{"compound": "C8H8N6O12", "space_group": "P-1, #2", "method": "r2SCAN+rVV10", "nitrogen 2p occupation number per atom": 2.2, "normalized first moment of the occupied N 2p projected density of states about the VBM [eV]": -6.30}
{"compound": "Y2ZnC", "space_group": "P6_3/mmc, #194", "method": "DFT-r2SCAN", "yttrium 4d occupation number per atom": 2.0, "zinc 3d occupation number per atom": 10, "occupied Zn 3d band center relative to the Fermi level [eV]": -7.18, "carbon 2p occupation number per atom": 3.4, "occupied C 2p band center relative to the Fermi level [eV]": -1.73}
{"compound": "Zr4Cu3As8", "space_group": "P-4m2, #115", "method": "DFT-r2SCAN", "arsenic 4p occupation number per atom": 3.7, "occupied As 4p band center relative to the Fermi level [eV]": -4.20}
{"compound": "Y4AlGe4", "space_group": "C2/m, #12", "method": "DFT-r2SCAN", "germanium 4p occupation number per atom": 3.0, "occupied Ge 4p band center relative to the Fermi level [eV]": -2.74}
{"compound": "TiPtAuAl", "space_group": "F-43m, #216", "method": "DFT-r2SCAN", "aluminum 3p occupation number per atom": 2.6, "occupied Al 3p band center relative to the Fermi level [eV]": -4.15}
{"compound": "C6H11N15O6", "space_group": "P-1, #2", "method": "r2SCAN+rVV10", "nitrogen 2p occupation number per atom": 3.3, "normalized first moment of the occupied N 2p projected density of states about the VBM [eV]": -5.42}
{"compound": "rock-salt indium nitride", "space_group": "Fm-3m, #225", "method": "DFT-r2SCAN", "indium 5s occupation number per atom": 0.7, "normalized first moment of the occupied In 5s projected density of states about the VBM [eV]": -5.88, "indium 5p occupation number per atom": 0.9, "normalized first moment of the occupied In 5p projected density of states about the VBM [eV]": -3.42, "nitrogen 2p occupation number per atom": 4.2, "normalized first moment of the occupied N 2p projected density of states about the VBM [eV]": -2.43}
{"compound": "Y6GaAl5", "space_group": "Cmmm", "method": "DFT-r2SCAN", "aluminum 3p occupation number per atom": 2.1, "occupied Al 3p band center relative to the Fermi level [eV]": -2.28}